DFT results

Compound	System	Functional	Remark	Result
process NH2(g) + e⁻ → NH(g) + H⁺(g) + 2e⁻	-	CCSD(T)//ωB97X-D3(BJ)	not checked against measurements	reaction threshold energy from thermochemistry at 0 K 17.54 eV
an adlayer of EtCp on Co(0001)	1.33 nm² cell	optB88-vdW//rev-vdW-DF2	not checked against measurements; at best metastable in rev-vdW-DF2; a forced packing, past saturation	average formation energy per adsorbed species at 4.5 per square nanometre, relative to CH4 and H2 in the gas phase 6.72 eV
amorphous mixed oxide of indium, gallium and zinc in the atomic proportions 1:1:2	hydroxyl's O at interstitial H (charge +1)	LAK on r²SCAN geometries	such values missed their lab check; a learned potential made the glass; some sites include a lasting rearrangement of the glass	mean abs(C_Q) of ¹⁷O bonded to 1 In and 2 Zn (6 sites) 5.69 MHz
amorphous InGaZnO4 of low density (5.53 g/cm³)	In atom (bonded to 6 O at 2.09 to 2.52 Å), defect-free, quenched sample 6	r2SCAN	such values missed their lab check, which had only other elements; a learned potential made the glass	¹¹⁵In C_Q 226 MHz; ηQ 0.50
electron attachment to an isolated AlH2(OSiH3) molecule with dissociation into neutral AlH2 and the SiH3O⁻ anion	-	r²SCAN-D4//ωB97X-D3(BJ)	not checked against measurements	reaction threshold energy from thermochemistry at 0 K 2.46 eV
fcc Cu(111) / 4 atomic planes of CsCl-type RuAl(110) / fcc Cu(111) junction	bottom to top, 18:8:18 surface-cell matching, strain up to 1.6%, close-packed rows parallel, leads aligned	r2SCAN	an idealized interface	interface spacing between the bottom Cu and RuAl 2.23 Å; shortest Cu-Al distance across the bottom RuAl/Cu interface 2.46 Å; shortest Cu-Ru distance across the bottom RuAl/Cu interface 2.45 Å
amorphous indium-zinc oxide (5:1 In:Zn)	In atom (bonded to 6 O; 3.03 Å from the defect) at interstitial H (charge +1; as a hydroxyl; nearest metals In at 2.5 Å, In at 2.6 Å, In at 2.7 Å, In at 2.9 Å and In at 3.0 Å)	HSE06 on r²SCAN geometries	such values missed their lab check, which had only other elements; a learned potential made the glass	¹¹⁵In C_Q 226 MHz
gas-phase EI fragmentation pathway GeF(NH2)3 + e⁻ → [GeF(NH2)2]⁺ + NH2 + 2e⁻	-	B2GP-PLYP-D3(BJ)//ωB97X-D3(BJ)	not checked against measurements	reaction threshold energy from thermochemistry at 0 K 10.85 eV
amorphous Ga-Zn oxide (Ga:Zn = 2:1)	O atom (bonded to 1 Ga and 2 Zn at 1.82 to 1.96 Å), defect-free, quenched sample 2	LAK on r²SCAN geometries	such values missed their lab check; a learned potential made the glass	electric quadrupole coupling constant C_Q of the O-17 nucleus 5.64 MHz
the gas-phase oxidative addition Ir(Me-amd)(CO)2 + SiH4 → IrH(Me-amd)(SiH3)(CO)2	Me-amd: N,N'-dimethylacetamidinate	r²SCAN-D4//ωB97X-D3(BJ)	the same calculation in ωB97M-V missed its lab check on activation energies	enthalpy of the singlet transition state relative to the separated reactants at 298 K 39.4 kJ/mol
gaseous C2F5	name: pentafluoroethyl radical	ωB97M-V without VV10//ωB97X-D3(BJ)	-	permanent dipole moment (PDM) 0.48 D
fluorine-functionalized amorphous Al2O3 at a coverage of 7.2 F/nm²	reaction MoOCl4 → MoOCl3* + Cl*, in-plane cell area 1.11 nm²	optB88-vdW//r²SCAN+rVV10	r2SCAN+rVV10 missed its lab check on barriers; includes a rearrangement of the surface; one patch of a glass that a learned potential made; the slab has a lower form	ΔE‡ (from the adsorbed state) 0.60 eV